Relaxed structures from a DFT study of Zn on Hf's site near the interface of amorphous HfO2 on amorphous In3GaZn2O8

They can include metastable forms and reference structures, such as a clean host or a free molecule. Learned potentials proposed many of the starting structures, and made any amorphous part.

A periodic cell (Ga10Hf39In30O160Zn21, charge +1, net moment 1 μB), relaxed in r2SCAN:
260
Lattice="11 0 0 0 11 0 0 0 26.6804" pbc="T T T"
O 4.368 5.74 0.328
In 1.734 9.247 0.271
O 5.09 10.995 0.493
Ga 0.83 4.082 0.743
O 3.486 8.257 0.717
In 9.62 1.831 0.949
O 10.502 5.39 0.902
Zn 5.081 1.859 1.078
O 0.413 7.773 1.114
O 7.016 5.286 1.414
Zn 6.902 7.374 1.427
O 8.85 7.335 1.549
O 7.428 9.671 1.478
In 9.612 9.386 1.791
O 0.58 2.606 1.905
In 4.869 9.499 1.948
O 0.697 10.204 1.901
In 1.877 0.95 1.974
O 1.942 5.049 1.977
In 3.664 6.501 2.107
Zn 7.227 0.409 2.318
In 8.888 5.261 2.34
O 3.572 2.153 2.403
Zn 5.93 4.11 2.447
Ga 0.739 6.454 2.406
O 9.24 0.406 2.476
O 6.431 2.264 2.506
O 9.145 3.195 2.764
O 5.392 7.601 2.76
O 3.127 10.404 2.915
Zn 3.029 3.791 3.284
O 2.122 7.34 3.289
O 4.605 5.01 3.46
O 5.773 10.697 3.54
O 10.508 5.924 3.661
In 1.54 9.247 3.707
Zn 4.235 0.853 3.816
O 10.261 9.076 3.887
Zn 7.753 2.439 3.969
In 10.993 3.374 3.982
O 7.892 5.606 4.24
O 0.684 1.269 4.261
In 9.944 0.114 4.514
In 5.773 6.561 4.661
In 9.244 7.365 4.684
O 1.859 3.93 4.783
O 8 0.677 4.927
O 7.285 8.078 4.87
In 6.628 9.922 5.31
O 3.483 1.336 5.47
O 9.798 3.654 5.647
O 7.056 3.085 5.682
O 3.84 6.892 5.675
O 1.852 9.281 5.764
Ga 8.092 4.641 5.862
In 1.531 1.168 6.227
In 2.608 5.248 6.212
O 4.739 9.695 6.332
O 6.321 5.499 6.37
O 10.662 0.029 6.52
Ga 3.356 8.446 6.527
O 9.907 7.92 6.569
Ga 4.246 0.403 6.875
In 7.621 1.401 6.946
Zn 5.497 3.582 6.858
Zn 0.324 9.162 6.981
O 7.464 10.326 7.185
O 5.557 1.559 7.394
O 3.825 4.221 7.498
O 8.816 5.297 7.467
O 1.019 5.51 7.479
In 10.573 3.969 7.676
O 2.732 0.31 7.895
O 0.845 2.249 7.932
Ga 9.147 7.039 7.953
O 9.071 2.301 8.074
Zn 6.375 6.055 8.177
O 2.856 8.074 8.273
In 10.315 0.562 8.56
O 6.338 4.06 8.805
O 7.54 7.543 8.766
O 0.515 9.749 8.87
Zn 1.474 6.7 8.972
In 7.019 9.664 9.078
O 10.419 6.988 9.298
Zn 5.4 1.296 9.391
Zn 2.129 1.95 9.358
In 4.325 4.465 9.543
In 2.663 9.802 9.502
O 4.961 10.361 9.599
O 7.27 1.093 9.655
In 8.016 3.299 9.723
O 9.067 9.98 9.71
O 10.023 4.203 9.828
O 5.283 6.431 9.823
O 3.989 2.447 9.884
O 2.661 5.62 10.247
Ga 10.517 8.758 10.239
O 10.398 1.188 10.521
O 2.332 0.454 10.743
O 1.358 7.989 10.707
Ga 9.788 5.868 10.799
In 7.001 7.052 11.032
In 3.738 7.215 11.064
In 8.495 0.462 11.227
O 1.641 2.946 11.225
O 7.989 5.218 11.23
O 6.69 9.127 11.196
O 9.147 7.62 11.326
In 10.572 3.014 11.648
O 3.558 9.165 11.603
Ga 5.161 10.138 11.566
Zn 0.733 0.317 11.742
O 8.425 2.58 11.713
In 3.573 1.932 11.916
O 4.099 4.062 12.142
In 2.055 4.779 12.128
O 10.78 9.642 12.07
O 5.466 0.922 12.238
O 10.903 5.248 12.182
O 5.341 6.777 12.529
Zn 7.906 4.025 12.847
In 1.282 8.275 12.789
O 10.902 1.432 13.126
In 9.108 8.714 13.109
O 8.191 10.713 13.141
O 2.569 6.605 13.228
Ga 4.969 5.139 13.318
O 2.698 1.031 13.619
O 5.198 9.9 13.66
O 9.692 3.807 13.904
O 10.66 7.423 13.882
O 1.356 3.914 14.006
O 6.464 4.286 13.966
O 7.619 7.673 14.009
Zn 5.78 8.081 13.96
Hf 6.311 0.508 14.243
Zn 3.385 10.306 14.342
Zn 9.647 0.717 14.441
Hf 10.959 5.491 14.406
Hf 1.266 1.984 14.614
O 2.112 8.825 14.69
O 4.225 5.33 15.022
O 5.167 1.994 15.14
O 9.986 2.957 15.077
Hf 3.071 7.023 15.346
O 8.018 0.732 15.397
O 0.353 0.213 15.496
Zn 7.994 6.699 15.568
O 4.812 8.044 15.665
O 9.562 5.651 15.823
Hf 5.734 3.962 15.902
O 1.358 6.027 15.873
O 5.8 10.783 16.138
O 2.375 2.336 16.261
O 3.04 10.719 16.271
O 6.642 5.627 16.538
O 7.346 2.964 16.612
Zn 9.077 3.915 16.584
Hf 1.25 9.833 16.657
Hf 4.269 1.193 16.873
O 7.603 8.038 17.019
Hf 5.772 9.005 17.192
O 2.501 7.862 17.323
O 10.764 8.269 17.333
Hf 7.774 1.056 17.351
O 4.461 3.482 17.401
O 0.23 4.214 17.583
O 9.463 10.727 17.648
Hf 0.814 6.531 17.805
Hf 2.075 3.377 17.92
O 9.299 2.116 18.222
O 8.595 4.786 18.243
O 5.888 1.317 18.298
Hf 9.012 8.856 18.313
Hf 6.942 6.134 18.447
O 5.287 7.479 18.477
O 4.459 9.983 18.509
O 7.197 10.095 18.518
O 1.26 10.7 18.466
O 3.338 1.853 18.687
O 2.26 5.249 18.79
O 0.9 2.192 19.123
Hf 10.47 0.604 19.23
Hf 10.133 3.73 19.352
O 5.913 4.848 19.404
Hf 3.58 8.228 19.397
Hf 5.193 3.014 19.466
O 10.7 5.926 19.506
O 8.323 7.271 19.503
O 1.471 7.737 19.709
O 10.016 9.514 19.974
Hf 5.905 10.761 20.045
Hf 2.479 0.713 20.128
O 6.821 2.44 20.463
O 8.66 4.556 20.566
O 4.504 1.089 20.744
O 9.806 2.015 20.682
Hf 1.539 5.805 20.704
O 3.612 6.681 20.723
O 2.686 9.74 20.735
O 5.069 9.105 20.901
O 0.602 0.222 21.014
O 0.46 4.042 21.037
O 4.232 3.715 21.142
Hf 9.307 6.371 21.11
Hf 0.674 9.109 21.206
O 7.332 10.68 21.399
O 2.271 1.958 21.743
Hf 7.545 3.477 21.945
O 0.113 7.008 21.882
Hf 0.271 2.173 22.098
O 8.053 7.617 22.096
Hf 4.418 5.51 22.22
O 6.43 5.186 22.364
O 2.272 5.637 22.575
Hf 3.908 9.138 22.601
Hf 4.143 2.175 22.663
Hf 8.199 9.534 22.675
O 1.964 8.581 22.82
O 10.221 9.416 22.791
O 8.883 5.313 22.981
O 4.17 0.046 23.109
O 6.216 2.374 23.195
O 8.94 2.599 23.243
O 4.831 7.373 23.271
O 4.068 4.074 23.636
O 0.584 0.693 23.722
O 0.448 3.278 23.817
Hf 7.273 6.575 23.78
Hf 1.371 6.889 23.854
O 8.619 10.918 24.249
O 7.269 8.64 24.268
Hf 9.727 4.232 24.539
Hf 7.534 1.706 24.643
O 3.217 1.856 24.564
Hf 10.509 10.257 24.7
O 3.769 9.199 24.847
O 6.133 0.204 24.896
O 10.953 5.913 24.902
O 5.786 5.804 24.997
O 2.82 6.32 25.071
O 0.59 8.511 25.242
Hf 4.127 0.126 25.254
Hf 1.17 1.907 25.264
O 8.03 3.518 25.435
O 8.458 6.218 25.417
Hf 3.858 4.317 25.606
Hf 4.517 7.385 25.592
Hf 7.277 9.913 26.083
O 10.852 0.569 26.205
O 10.586 3.126 26.188
O 9.285 9.149 26.209
O 2.163 3.517 26.281
Zn 6.752 4.661 26.299
O 5.29 3.144 26.355
Hf 10.036 7.118 26.352
O 2.392 0.305 26.502
O 7.936 0.977 26.611
O 6.054 8.297 26.575

A periodic cell (Ga10Hf39In30O160Zn21, charge +1, net moment 1 μB), relaxed in r2SCAN:
260
Lattice="11 0 0 0 11 0 0 0 26.6804" pbc="T T T"
O 4.383 5.718 0.345
In 1.744 9.237 0.288
O 5.092 10.978 0.52
Ga 0.846 4.065 0.749
O 3.493 8.24 0.742
O 10.521 5.378 0.918
In 9.631 1.817 0.95
Zn 5.075 1.848 1.081
O 0.423 7.762 1.133
O 7.011 5.275 1.428
Zn 6.917 7.369 1.44
O 7.444 9.641 1.489
O 8.866 7.322 1.584
In 9.636 9.376 1.803
O 0.583 2.599 1.915
O 0.722 10.183 1.932
In 1.876 0.936 2.02
O 1.951 5.023 2.003
In 4.872 9.484 1.973
In 3.67 6.48 2.116
Zn 7.235 0.393 2.294
In 8.89 5.247 2.332
O 3.572 2.143 2.41
Ga 0.747 6.436 2.415
O 9.253 0.394 2.485
O 6.417 2.245 2.519
Zn 5.928 4.098 2.464
O 9.141 3.183 2.756
O 5.398 7.585 2.775
O 3.144 10.39 2.962
Zn 3.029 3.77 3.314
O 2.133 7.307 3.315
O 4.599 4.996 3.485
O 5.804 10.679 3.555
O 10.523 5.885 3.673
Zn 4.283 0.857 3.808
In 1.574 9.217 3.752
O 10.291 9.069 3.901
Zn 7.762 2.406 3.954
In 10.985 3.395 3.965
O 0.706 1.279 4.24
O 7.896 5.617 4.223
In 9.976 0.113 4.518
In 5.776 6.564 4.667
In 9.253 7.358 4.671
O 1.858 3.866 4.834
O 8.03 0.665 4.94
O 7.293 8.071 4.909
In 6.655 9.923 5.341
O 3.526 1.371 5.452
O 9.789 3.65 5.637
O 7.054 3.077 5.652
O 3.867 6.887 5.742
Ga 8.081 4.641 5.832
O 1.884 9.191 5.819
In 1.558 1.323 6.198
In 2.615 5.245 6.214
O 6.311 5.471 6.35
O 4.755 9.708 6.364
O 10.719 0.088 6.519
O 9.902 7.984 6.537
Ga 3.404 8.437 6.602
Zn 5.489 3.573 6.825
Ga 4.259 0.429 6.863
In 7.637 1.425 6.934
Zn 0.32 9.212 6.965
O 7.478 10.359 7.219
O 5.577 1.564 7.41
O 8.809 5.366 7.407
O 1.002 5.569 7.437
O 3.805 4.17 7.483
In 10.55 4.02 7.65
O 2.722 0.383 7.85
O 0.849 2.33 7.923
Ga 9.122 7.115 7.911
O 9.076 2.316 8.075
Zn 6.465 6.046 8.15
O 2.972 8.101 8.414
In 10.336 0.6 8.563
O 7.534 7.601 8.737
O 6.361 4.05 8.755
O 0.52 9.765 8.867
Zn 1.389 6.711 8.964
In 7.033 9.697 9.112
O 10.38 7.045 9.261
Zn 5.416 1.322 9.411
Zn 2.128 2.053 9.355
In 4.372 4.453 9.511
In 2.633 9.95 9.454
O 4.936 10.399 9.601
O 7.28 1.173 9.743
In 8.016 3.319 9.728
O 9.072 10.046 9.74
O 9.997 4.259 9.771
O 5.349 6.406 9.761
O 4.002 2.462 9.904
O 2.696 5.642 10.135
Ga 10.511 8.802 10.264
O 10.429 1.241 10.525
In 3.74 7.379 10.625
O 2.293 0.528 10.727
Ga 9.756 5.934 10.747
O 1.3 7.92 10.717
O 7.951 5.28 11.122
In 6.956 7.09 11.112
O 1.642 3.007 11.153
O 6.602 9.129 11.181
In 8.55 0.552 11.279
O 9.141 7.676 11.326
In 10.601 3.091 11.58
O 3.476 9.172 11.563
Ga 5.092 10.165 11.575
O 8.483 2.709 11.776
Zn 0.762 0.411 11.855
In 3.538 1.956 11.949
In 2.083 4.851 12.003
O 4.061 4.072 12.123
O 10.944 5.286 12.053
O 10.814 9.71 12.051
O 5.415 0.931 12.248
O 5.129 6.81 12.461
Zn 7.827 4.193 12.788
In 1.354 8.372 12.767
O 10.757 1.534 13.138
In 9.098 8.773 13.118
O 8.128 10.716 13.114
Ga 4.872 5.178 13.312
O 2.167 6.477 13.429
O 2.508 0.996 13.536
O 5.109 9.903 13.646
O 7.526 7.63 13.837
O 1.259 3.912 13.895
O 6.367 4.305 13.917
O 10.652 7.6 13.916
Zn 5.666 8.077 13.894
O 9.306 4.876 13.95
Hf 6.282 0.456 14.25
Hf 0.168 5.679 14.22
Zn 3.303 10.398 14.35
Zn 9.647 0.776 14.591
Hf 1.127 2.072 14.691
O 2.192 8.793 14.698
O 4.144 5.309 15.02
O 5.128 1.946 15.099
O 0.374 0.012 15.396
O 7.983 0.559 15.429
O 10.252 2.534 15.449
O 9.312 5.331 15.354
Zn 7.797 6.682 15.444
Hf 3.045 7.004 15.42
O 4.835 7.987 15.662
Hf 5.749 3.906 15.87
O 1.266 6.06 15.949
O 5.75 10.738 16.144
O 2.376 2.35 16.239
O 3.02 10.723 16.299
O 7.344 2.877 16.535
O 6.582 5.603 16.492
Zn 9.275 3.662 16.621
Hf 1.247 9.801 16.654
Hf 4.275 1.17 16.867
O 7.659 7.981 16.966
Hf 5.795 8.931 17.194
Hf 7.764 1.009 17.361
O 4.489 3.423 17.387
O 2.552 7.805 17.371
O 10.771 8.216 17.365
O 0.238 4.211 17.589
O 9.477 10.714 17.671
Hf 2.073 3.338 17.932
Hf 0.857 6.53 17.898
O 8.725 4.829 18.044
O 5.892 1.267 18.312
O 9.24 2.109 18.284
Hf 9.021 8.825 18.32
Hf 7.081 6.012 18.396
O 5.344 7.426 18.487
O 4.483 9.918 18.522
O 7.206 10.039 18.502
O 1.246 10.688 18.475
O 3.332 1.816 18.686
O 2.273 5.182 18.836
O 0.877 2.179 19.125
Hf 10.468 0.589 19.253
Hf 10.096 3.741 19.371
O 5.999 4.763 19.35
Hf 3.652 8.166 19.422
Hf 5.207 2.975 19.466
O 8.354 7.235 19.5
O 10.714 5.898 19.557
O 1.508 7.688 19.741
O 10.033 9.474 19.983
Hf 5.908 10.72 20.039
Hf 2.481 0.669 20.128
O 6.821 2.379 20.484
O 8.66 4.544 20.604
O 4.505 1.04 20.746
O 9.806 2 20.713
O 3.641 6.617 20.749
O 2.698 9.706 20.747
Hf 1.554 5.755 20.754
O 5.081 9.062 20.921
O 0.607 0.195 21.027
O 0.465 4.012 21.062
Hf 9.31 6.348 21.143
O 4.272 3.69 21.153
Hf 0.689 9.077 21.215
O 7.348 10.637 21.382
O 2.285 1.931 21.739
Hf 7.551 3.441 21.942
O 0.129 6.979 21.915
Hf 0.288 2.15 22.105
O 8.046 7.6 22.106
Hf 4.442 5.479 22.258
O 6.45 5.16 22.38
O 2.287 5.61 22.616
Hf 3.914 9.116 22.616
Hf 4.154 2.138 22.666
Hf 8.209 9.515 22.682
O 1.972 8.56 22.84
O 10.229 9.393 22.803
O 8.898 5.327 23.034
O 4.19 0.018 23.126
O 6.221 2.344 23.215
O 8.936 2.589 23.265
O 4.838 7.356 23.297
O 0.597 0.668 23.738
O 4.072 4.033 23.651
O 0.456 3.251 23.831
Hf 7.288 6.557 23.802
Hf 1.375 6.874 23.877
O 7.286 8.623 24.284
O 8.625 10.905 24.262
Hf 9.739 4.205 24.549
O 3.221 1.821 24.571
Hf 7.534 1.693 24.664
Hf 10.517 10.238 24.708
O 6.141 0.18 24.921
O 10.956 5.896 24.924
O 3.767 9.178 24.87
O 5.784 5.775 25.003
O 2.825 6.301 25.099
Hf 4.135 0.104 25.273
Hf 1.185 1.881 25.279
O 0.599 8.494 25.26
O 8.051 3.495 25.471
O 8.447 6.218 25.467
Hf 3.873 4.297 25.618
Hf 4.523 7.365 25.605
Hf 7.29 9.887 26.093
O 10.86 0.547 26.22
O 10.605 3.109 26.202
O 9.298 9.132 26.226
O 2.181 3.495 26.294
Zn 6.767 4.651 26.31
O 5.307 3.119 26.354
Hf 10.045 7.102 26.366
O 2.401 0.291 26.526
O 7.938 0.952 26.638
O 6.061 8.277 26.585

A periodic cell (Ga10Hf39In30O160Zn21, charge +1, net moment 1 μB), relaxed in r2SCAN:
260
Lattice="11 0 0 0 11 0 0 0 26.6804" pbc="T T T"
O 4.355 5.725 0.309
In 1.732 9.223 0.261
O 5.079 10.984 0.495
Ga 0.832 4.058 0.741
O 3.492 8.243 0.71
In 9.625 1.804 0.942
O 10.502 5.366 0.895
Zn 5.078 1.845 1.083
O 0.413 7.75 1.105
O 7.015 5.266 1.405
Zn 6.899 7.353 1.413
O 8.848 7.317 1.536
O 7.422 9.655 1.469
In 9.612 9.365 1.786
O 0.582 2.58 1.902
O 0.7 10.186 1.894
In 1.888 0.93 1.961
O 1.941 5.033 1.972
In 4.871 9.49 1.954
In 3.662 6.487 2.096
Zn 7.224 0.389 2.326
In 8.887 5.249 2.34
O 3.574 2.136 2.419
Zn 5.926 4.099 2.445
Ga 0.738 6.437 2.405
O 9.237 0.386 2.475
O 6.441 2.254 2.497
O 9.152 3.184 2.768
O 5.393 7.588 2.752
O 3.127 10.39 2.922
Zn 3.027 3.781 3.289
O 2.121 7.329 3.284
O 4.603 5.005 3.459
O 5.773 10.685 3.556
O 10.499 5.921 3.66
In 1.536 9.235 3.707
Zn 4.224 0.833 3.842
O 10.257 9.066 3.886
Zn 7.75 2.439 3.967
In 10.992 3.355 3.994
O 7.884 5.611 4.239
O 0.682 1.256 4.276
In 9.941 0.103 4.519
In 5.76 6.567 4.669
In 9.236 7.361 4.693
O 1.853 3.941 4.781
O 7.998 0.678 4.933
O 7.277 8.083 4.893
In 6.63 9.93 5.345
O 3.482 1.326 5.5
O 7.041 3.094 5.679
O 9.778 3.633 5.652
O 3.825 6.911 5.688
O 1.843 9.316 5.767
Ga 8.078 4.648 5.862
In 1.523 1.123 6.246
In 2.6 5.252 6.221
O 6.312 5.51 6.382
O 4.742 9.706 6.365
O 10.632 0.031 6.539
Ga 3.344 8.469 6.54
O 9.903 7.92 6.577
Ga 4.256 0.417 6.917
In 7.645 1.431 6.937
Zn 5.495 3.593 6.891
Zn 0.311 9.172 6.994
O 7.476 10.359 7.222
O 5.58 1.569 7.422
O 3.819 4.241 7.519
O 8.812 5.305 7.458
O 1 5.511 7.476
In 10.559 3.962 7.677
O 2.736 0.308 7.929
O 0.826 2.233 7.941
Ga 9.153 7.035 7.966
O 9.058 2.305 8.13
Zn 6.369 6.066 8.193
O 2.812 8.107 8.278
In 10.307 0.572 8.603
O 6.328 4.079 8.828
O 7.548 7.559 8.783
O 0.489 9.761 8.88
Zn 1.458 6.726 8.958
In 7.036 9.69 9.113
Zn 2.139 1.936 9.349
O 10.413 6.99 9.32
Zn 5.427 1.321 9.419
In 4.307 4.482 9.574
In 2.634 9.805 9.552
O 4.994 10.39 9.621
O 7.285 1.163 9.779
In 7.986 3.327 9.801
O 10.017 4.226 9.82
O 5.278 6.454 9.842
O 9.063 10.007 9.788
O 3.991 2.447 9.879
O 2.642 5.697 10.232
Ga 10.508 8.776 10.274
O 10.42 1.149 10.596
O 2.3 0.465 10.774
Ga 9.786 5.87 10.833
O 1.291 8.053 10.754
In 7.014 7.085 11.017
In 3.776 7.217 11.147
O 1.652 2.984 11.156
O 7.978 5.252 11.203
O 6.706 9.146 11.229
In 8.513 0.506 11.323
O 9.194 7.635 11.372
In 10.598 3.019 11.565
O 3.577 9.185 11.599
Ga 5.176 10.163 11.585
O 8.476 2.673 11.832
Zn 0.766 0.372 11.911
In 3.554 1.962 11.914
O 4.077 4.115 12.048
In 2.025 4.825 12.078
O 10.79 9.7 12.241
O 5.46 0.954 12.27
O 10.834 5.153 12.255
O 5.428 6.768 12.566
In 1.253 8.244 12.836
Zn 7.972 4.205 12.941
O 2.663 6.646 13.146
O 10.803 1.613 13.24
In 9.161 8.665 13.188
O 8.209 10.693 13.221
Ga 4.978 5.109 13.278
O 2.612 1.041 13.571
O 5.235 9.931 13.68
O 1.414 3.941 13.912
O 6.328 4.045 13.898
O 10.698 7.314 13.964
Zn 5.843 8.107 13.98
O 7.672 7.72 14.129
Hf 6.359 0.565 14.229
Zn 3.378 10.353 14.259
Zn 9.7 0.538 14.464
O 8.963 4.852 14.483
Hf 10.94 5.339 14.514
Hf 1.228 2.067 14.697
O 2.148 8.822 14.675
O 4.225 5.321 14.985
O 5.156 1.946 15.206
O 8.089 1.064 15.336
Hf 3.104 7.033 15.318
O 0.395 0.151 15.448
Zn 8.161 6.526 15.51
O 10.705 3.298 15.668
O 4.846 8.035 15.66
Hf 5.657 3.965 15.87
O 1.479 5.955 15.852
Zn 8.925 3.741 16.234
O 3.152 10.656 16.225
O 6.022 10.783 16.153
O 2.467 2.267 16.265
O 6.659 5.607 16.427
O 9.986 6.204 16.429
Hf 1.328 9.797 16.633
O 7.244 2.999 16.771
Hf 4.301 1.118 16.904
O 7.609 7.99 17.012
Hf 5.809 8.986 17.167
Hf 7.767 1.006 17.328
O 2.52 7.874 17.292
O 10.841 8.367 17.31
O 4.423 3.518 17.43
O 0.34 4.204 17.585
O 9.451 10.708 17.58
Hf 0.764 6.508 17.713
Hf 2.196 3.344 17.916
O 8.711 4.75 17.943
O 5.91 1.272 18.323
O 9.261 2.067 18.255
Hf 6.944 6.151 18.341
Hf 9.028 8.829 18.263
O 5.306 7.443 18.449
O 1.306 10.69 18.434
O 4.486 9.965 18.475
O 7.232 10.049 18.541
O 3.388 1.812 18.697
O 2.245 5.229 18.762
O 0.927 2.166 19.08
Hf 10.492 0.567 19.191
Hf 10.143 3.657 19.317
O 6.04 4.795 19.326
O 10.674 5.852 19.432
O 8.361 7.184 19.428
Hf 3.572 8.196 19.359
Hf 5.255 2.992 19.46
O 1.456 7.709 19.684
O 10.018 9.5 19.929
Hf 5.925 10.727 20.049
Hf 2.497 0.675 20.122
O 6.842 2.396 20.486
O 8.692 4.466 20.535
O 9.848 1.957 20.661
Hf 1.529 5.776 20.657
O 3.617 6.64 20.672
O 2.695 9.696 20.706
O 4.519 1.045 20.753
O 5.071 9.069 20.879
O 0.622 0.181 20.986
O 0.471 4.003 21.003
O 4.269 3.697 21.107
Hf 9.294 6.291 21.07
Hf 0.672 9.07 21.173
O 7.334 10.647 21.416
O 2.288 1.934 21.726
O 0.092 6.961 21.827
Hf 7.567 3.465 21.946
Hf 0.292 2.142 22.081
O 8.059 7.567 22.054
Hf 4.412 5.491 22.2
O 6.426 5.166 22.338
O 2.268 5.615 22.531
Hf 4.163 2.145 22.649
Hf 3.907 9.111 22.579
Hf 8.215 9.48 22.657
O 1.961 8.542 22.788
O 10.236 9.377 22.769
O 8.87 5.266 22.97
O 4.169 0.017 23.102
O 6.221 2.349 23.198
O 8.952 2.562 23.233
O 4.824 7.348 23.247
O 4.062 4.051 23.61
O 0.6 0.663 23.706
O 0.454 3.251 23.804
Hf 7.28 6.538 23.762
Hf 1.371 6.854 23.826
O 7.288 8.594 24.248
O 8.627 10.873 24.233
Hf 9.731 4.2 24.531
Hf 7.546 1.668 24.626
O 3.232 1.835 24.557
Hf 10.521 10.228 24.68
O 3.764 9.171 24.833
O 6.14 0.166 24.891
O 10.954 5.886 24.883
O 5.787 5.778 24.982
O 2.822 6.293 25.038
Hf 4.132 0.098 25.247
O 0.597 8.481 25.225
Hf 1.177 1.882 25.252
O 8.03 3.484 25.421
O 8.463 6.182 25.406
Hf 3.859 4.291 25.587
Hf 4.517 7.362 25.579
Hf 7.292 9.882 26.07
O 10.856 0.542 26.185
O 10.591 3.099 26.181
O 9.295 9.122 26.201
O 2.165 3.495 26.273
Zn 6.758 4.633 26.288
Hf 10.04 7.089 26.34
O 5.285 3.133 26.36
O 2.393 0.283 26.492
O 7.95 0.945 26.595
O 6.061 8.272 26.552
